Calculated properties

At the r2SCAN meta-GGA level, Al2In3Sr3 [No. 63] shows a volume-normalised absorption cross-section of a small spherical particle in water over 400–700 nm of 13 μm²/μm³ and a volume-normalised absorption cross-section of a small spherical particle in water over 700–1350 nm of 4.5 μm²/μm³.
At the r2SCAN meta-GGA level, ordered Y2Ge0.5Si0.5S [No. 119] shows a volume-normalised absorption cross-section of a small spherical particle in water over 400–700 nm of 16 μm²/μm³ and a volume-normalised absorption cross-section of a small spherical particle in water over 700–1350 nm of 7.0 μm²/μm³.
At the r2SCAN meta-GGA level, ZnCu3 [No. 59] shows a volume-normalised absorption cross-section of a small spherical particle in water over 400–700 nm of 24 μm²/μm³ and a volume-normalised absorption cross-section of a small spherical particle in water over 700–1350 nm of 1.8 μm²/μm³.
According to r2SCAN meta-GGA, FeMnV2 [No. 225] has a volume-normalised absorption cross-section of a small spherical particle in water over 400–700 nm of 12 μm²/μm³ and a volume-normalised absorption cross-section of a small spherical particle in water over 700–1350 nm of 5.9 μm²/μm³.